Calculated properties

| crystal | symmetry | functional | result |
|---|---|---|---|
| LiAgAl₂S₄ | I4̄ | PET-OMAD-S+D3(BJ) (machine-learned potential) | VRH shear modulus G 20.58 GPa; E_VRH 55.59 GPa; single-crystal elastic constant C11 81.64 GPa; single-crystal elastic constant C12 52.13 GPa; single-crystal elastic constant C13 54.09 GPa; single-crystal elastic constant C33 75.78 GPa |
| Ti₂Ir₅Rh | I4/mmm | PET-MAD-S 1.6 (machine-learned potential) | VRH shear modulus G 172.1 GPa; E_VRH 421.1 GPa; maximum zone-centre vibrational frequency of the computational cell 226.1 cm⁻¹; E_mix (ref. TiIr₃ and TiRh₃, both Pm3̄m) -2.160 meV/atom; isotropic Poisson ratio (VRH) 0.223; polycrystalline P-wave velocity 5.353 km s⁻¹ |
| alpha-PbO2 | Pbcn | MACE-MPA-0 (machine-learned potential) | VRH shear modulus G 43.04 GPa; E_VRH 112.9 GPa; isotropic Poisson ratio (VRH) 0.312; polycrystalline P-wave velocity 4.138 km s⁻¹; transverse sound velocity vt of the polycrystalline aggregate 2.163 km s⁻¹; Debye temperature derived from elastic moduli 296.2 K |
| Ta₃Mn₃Co₃Al₂Ga | Imm2 | MACE-MPA-0 (machine-learned potential) | VRH shear modulus G 96.35 GPa; E_VRH 251.0 GPa; maximum zone-centre vibrational frequency of the computational cell 341.5 cm⁻¹; E_mix (ref. TaMnCoGa and TaMnCoAl, both F4̄3m) 1.751 meV/atom; isotropic Poisson ratio (VRH) 0.303; polycrystalline P-wave velocity 5.672 km s⁻¹ |
| LaCe₂Sn₃Bi₆ | C2/m | PET-OMat-S (machine-learned potential) | VRH shear modulus G 15.62 GPa; E_VRH 42.69 GPa; maximum zone-centre vibrational frequency of the computational cell 114.6 cm⁻¹; E_mix (ref. LaSnBi₂ and CeSnBi₂, both P4/mmm) 0.345 meV/atom; isotropic Poisson ratio (VRH) 0.367; polycrystalline P-wave velocity 2.793 km s⁻¹ |
| ordered Ta₀.₂₅Nb₀.₇₅Au₂ | Immm | PET-OMat-S (machine-learned potential) | VRH shear modulus G 65.54 GPa; E_VRH 175.5 GPa; maximum zone-centre vibrational frequency of the computational cell 188.6 cm⁻¹; E_mix (ref. NbAu₂ and TaAu₂, both P6/mmm) 0.210 meV/atom; isotropic Poisson ratio (VRH) 0.339; polycrystalline P-wave velocity 4.087 km s⁻¹ |
| Co₆NiCu₃ | P3m1 | EAM (force field) | VRH shear modulus G 64.42 GPa; E_VRH 169.9 GPa; single-crystal elastic constant C11 252.1 GPa; single-crystal elastic constant C12 133.1 GPa; single-crystal elastic constant C13 86.23 GPa; single-crystal elastic constant C33 289.7 GPa |
| Ti₇Ni₆ | R3̄m | SevenNet-l3i5 (machine-learned potential) | VRH shear modulus G 36.75 GPa; E_VRH 102.5 GPa; single-crystal elastic constant C11 244.8 GPa; single-crystal elastic constant C12 122.0 GPa; single-crystal elastic constant C13 124.6 GPa; single-crystal elastic constant C33 219.5 GPa |
| Ti₃MoC₃N | R3m | PET-OMat-S (machine-learned potential) | VRH shear modulus G 175.6 GPa; E_VRH 432.7 GPa; single-crystal elastic constant C11 499.1 GPa; single-crystal elastic constant C12 146.2 GPa; single-crystal elastic constant C13 164.4 GPa; single-crystal elastic constant C33 477.4 GPa |
| GaF₃ | R3̄m | DFT (LDA) | VRH shear modulus G 60.09 GPa; E_VRH 156.7 GPa; isotropic Poisson ratio (VRH) 0.304; polycrystalline P-wave velocity 7.290 km s⁻¹; transverse sound velocity vt of the polycrystalline aggregate 3.870 km s⁻¹; Debye temperature derived from elastic moduli 546.1 K |
| Ca₄Bi₂AsPO₁₂ | Cm | MACE-MPA-0+D3(BJ) (machine-learned potential) | VRH shear modulus G 33.82 GPa; E_VRH 87.75 GPa; maximum zone-centre vibrational frequency of the computational cell 985.2 cm⁻¹; E_mix (ref. Ca₂BiAsO₆ and Ca₂BiPO₆, both Cmc21) 1.364 meV/atom; isotropic Poisson ratio (VRH) 0.297; polycrystalline P-wave velocity 4.828 km s⁻¹ |
| ZrScPd₁₆ | C2/m | PET-MAD-S 1.6 (machine-learned potential) | VRH shear modulus G 52.00 GPa; E_VRH 140.4 GPa; maximum zone-centre vibrational frequency of the computational cell 213.2 cm⁻¹; E_mix (ref. ScPd₈ and ZrPd₈, both I4/mmm) -0.853 meV/atom; isotropic Poisson ratio (VRH) 0.350; polycrystalline P-wave velocity 4.524 km s⁻¹ |